Simulation summary

Q: What does LDA + Kubo-Greenwood on PBEsol geometries give for randomly placed Re atoms on Mo sites in Mo (Im-3m) (defect-to-lattice-site ratio 6.0:100, frozen ions, orientationally averaged) (remark: spin-orbit coupling, which is left out, would probably raise it)?
A: The residual resistivity ρ0 is 1.2 μΩ·cm and the residual resistivity per unit defect concentration is 0.20 μΩ cm per % of sites.

Task: estimate the r²SCAN + Kubo-Greenwood on PBEsol geometries result for randomly placed Nb atoms on Al sites in CuAl2 (I4/mcm) (4% of Al sites, equivalent to 2.9 per 100 total lattice sites, no thermal vibrations, isotropic average) (remark: many defects may have changed form on relaxing).
Answer: residual resistivity ρ0 44.0 μΩ·cm and residual resistivity per unit defect concentration 15 μΩ cm per % of sites

Task: estimate the PBEsol + Kubo-Greenwood result for amorphous solid Ru36Al54O10 (quenched from the melt, no thermal motion) (remark: the same calculation in r2SCAN missed its lab check on glasses; the true value may be far higher, owing to localization; its elements have begun to separate, so it may depend on the cell's size; a learned potential made the glass).
Answer: residual resistivity 318 μΩ·cm

Task: estimate the PBEsol + Kubo-Greenwood result for randomly placed Nb atoms on Rh sites in Rh (Fm-3m) (defect-to-lattice-site ratio 12.0:100, frozen ions, orientationally averaged).
Answer: residual resistivity ρ0 32.3 μΩ·cm and residual resistivity per unit defect concentration 2.7 μΩ cm per % of sites

Task: estimate the LDA + Kubo-Greenwood on PBEsol geometries result for randomly placed In atoms on Si sites in CoSi2 (Fm-3m) (18% of Si sites, equivalent to 12.1 per 100 total lattice sites, no thermal vibrations, isotropic average).
Answer: residual resistivity ρ0 76.0 μΩ·cm and residual resistivity per unit defect concentration 6.3 μΩ cm per % of sites

Q: What does LDA + Kubo-Greenwood on PBEsol geometries give for randomly placed Sn atoms on Si sites in NiSi (Pnma) (12% of Si sites, equivalent to 6.2 per 100 total lattice sites, no thermal vibrations, isotropic average) (remark: the extrapolation to zero broadening is over 20% unsure)?
A: The residual resistivity ρ0 is 14.4 μΩ·cm and the residual resistivity per unit defect concentration is 2.3 μΩ cm per % of sites.

Task: estimate the PBEsol + Kubo-Greenwood result for randomly placed Sb atoms on Si sites in TiSi2 (Fddd) (11.9 per 100 lattice sites, or 18% of the Si sites, atoms at rest, averaged over directions) (remark: the extrapolation to zero broadening is over 20% unsure).
Answer: residual resistivity ρ0 17.6 μΩ·cm and residual resistivity per unit defect concentration 1.5 μΩ cm per % of sites

Task: estimate the r²SCAN + Kubo-Greenwood on PBEsol geometries result for randomly placed Zr atoms on Ru sites in Ru (P63/mmc) (6.2 per 100 lattice sites, atoms at rest, averaged over directions).
Answer: residual resistivity ρ0 27.6 μΩ·cm and residual resistivity per unit defect concentration 4.4 μΩ cm per % of sites

Q: What does PBEsol + Kubo-Greenwood give for randomly placed Mo atoms on Ir sites in Ir (Fm-3m) (defect-to-lattice-site ratio 12.0:100, frozen ions, orientationally averaged) (remark: spin-orbit coupling, which is left out, would probably raise it)?
A: The residual resistivity ρ0 is 21.6 μΩ·cm and the residual resistivity per unit defect concentration is 1.8 μΩ cm per % of sites.

Task: estimate the PBEsol + Kubo-Greenwood result for randomly placed Sb atoms on Ta sites in Ta (Im-3m) (defect-to-lattice-site ratio 12.0:100, frozen ions, orientationally averaged).
Answer: residual resistivity ρ0 83.6 μΩ·cm and residual resistivity per unit defect concentration 7.0 μΩ cm per % of sites

Q: What does PBEsol + Kubo-Greenwood give for randomly placed Zr atoms on Al sites in Zr3Al (Pm-3m) (23% of Al sites, equivalent to 5.8 per 100 total lattice sites, no thermal vibrations, isotropic average)?
A: The residual resistivity ρ0 is 75.6 μΩ·cm and the residual resistivity per unit defect concentration is 13 μΩ cm per % of sites.